When La1 Rh1 Zn4 (space group F4̄3m, #216) is calculated with r²SCAN, the mean Bader basin volume (La) is 19.7 Å³, the mean Bader basin volume (Rh) is 21.8 Å³ and the mean Bader basin volume (Zn) is 14.8 Å³.
We ran HSE06 on Be2 O8 P2 Pb1 (space group P2₁/c, #14) and found that its calculated least direct gap is 6.26 eV, its calculated band gap with spin-orbit coupling is 5.55 eV and its calculated least direct gap with spin-orbit coupling is 5.62 eV.
We ran r²SCAN on Ni1 Si1 Ti1 (space group F4̄3m, #216) and found that its electrons per atom (filled shells, Ti 3d) is 2.9, its band centre from the valence band top (filled shells, Ti 3d) is -1.71 eV, its electrons per atom (filled shells, Ni 3d) is 8.8, its band centre from the valence band top (filled shells, Ni 3d) is -2.41 eV, its electrons per atom (filled shells, Si 3p) is 3.3 and its band centre from the valence band top (filled shells, Si 3p) is -2.66 eV.
We ran r²SCAN on Ga12 La2 Pd1 (space group P4/nbm, #125) and found that its mean Bader basin volume (La) is 22.9 Å³, its mean Bader basin volume (Pd) is 19.7 Å³ and its mean Bader basin volume (Ga) is 19.0 Å³.
When SrCa2SnS4 (space group P2/m) is calculated with r2SCAN+rVV10, the electron density of states mass is 0.64 m_e, the effective density of conduction states at 300 K is 1.3e+19 per cm³, the distance to the next conduction band is 0.03 eV, the hole mass is 0.78 m_e, the hole density of states mass is 0.92 m_e and the effective density of valence states at 300 K is 2.2e+19 per cm³.
When Fe1 Na1 Nb1 S3 (space group P2₁/m, #11) is calculated with r²SCAN, the mean electron mass is 0.78 m_e.
When As4 Ca3 Cu1 Pt3 (space group Pmmm, #47) is calculated with r²SCAN, the mean interband ε2 from 800 to 2500 nm is 21.
When Br6 K1 Pa1 Rb1 (space group P3̄1c, #163) is calculated with r2SCAN+rVV10, the nearest neighbours (Pa–Br) is 2.81 Å, the nearest neighbours (K–Br) is 3.26 Å and the nearest neighbours (Rb–Br) is 3.39 Å.